Calculated properties

crystal, space group, system, theory, remark, result
intermetallic AgCuAlIn3, "I2_12_12_1, #24", -, HSE06 hybrid DFT, -, cell volume per atom 21.4 A^3/atom
SnPtS2TeSe, "C2/m, #12", +1.2% uniaxial strain along [010], rVV10, -, "DOS within ~0.4 eV of E_F 0.201 states/eV per atom; strain energy 0.963 meV per atom; σ (uniaxial, tension positive) 0.963 GPa"
rubidium potassium technetium oxide Rb2KTcO4, "I-4, #82", at 2.5 GPa, DFT (PBEsol), -, lowest ω_opt(Γ) (< 0 if imaginary) 66.44 cm-1
calcium vanadium oxide Ca2VO3, "Immm, #71", -1.6% uniaxial strain along [010], PBEsol+U+SOC, -, net magnetization 0.00 μB/atom
intermetallic Lu2Pt2Al, "Immm, #71", on the lattice of Lu2Ni2Al, r2SCAN meta-GGA, -, lowest ω_opt(Γ) (< 0 if imaginary) 99.62 cm-1
In4P3Bi, P-43m, -, DFT (PBEsol), -, E_form -0.07 eV/atom
intermetallic Ta3W2Cu, "P4/mmm, #123", -, HSE06 hybrid DFT, -, bulk modulus B_0 220 GPa
chromium gallium telluride CrGa2Te4, "P-3m1, #164", -, rVV10, without LO-TO splitting, maximum zone-center phonon frequency (no LO-TO splitting) 208 cm-1
intermetallic HfRuIr6, "P4/mmm, #123", -, DFT (PBEsol), -, E_form -0.34 eV/atom
ScHfP2, R-3m, -, PET-OMAD-S (machine-learned potential), -, E_form -1.49 eV/atom
Sc2AgAl, P4/mmm, -, DFT (PBEsol), -, "product of resistivity and electron mean free path, averaged over directions 15.18 10⁻¹⁶ Ω m²; basal-plane ρλ 17.73 10⁻¹⁶ Ω m²; c-axis resistivity–mean free path product 11.78 10⁻¹⁶ Ω m²; ν (Hill average) 0.308; longitudinal acoustic velocity (polycrystalline average) 5.288 km s⁻¹; v_t (polycrystal) 2.785 km s⁻¹"
KZrAsO5, "C2/c, #15", -, SevenNet-l3i5 (machine-learned potential), without LO-TO splitting, maximum zone-center phonon frequency (no LO-TO splitting) 863 cm-1
SnPb3Se2Te2, "Fmm2, #42", -, optB86b-vdW, -, cell volume per atom 31.8 A^3/atom
TaTi3C2, Pm, -, HSEsol, -, cell volume per atom 12.9 A^3/atom
lead molybdenum fluoride PbMoF6, "R-3, #148", -, r2SCAN meta-GGA, doubtful: the cell isn't fully relaxed; without LO-TO splitting, maximum zone-center phonon frequency (no LO-TO splitting) 603 cm-1
intermetallic HfAgCu, "P4/nmm, #129", -, r2SCAN meta-GGA, -, cell volume per atom 16.7 A^3/atom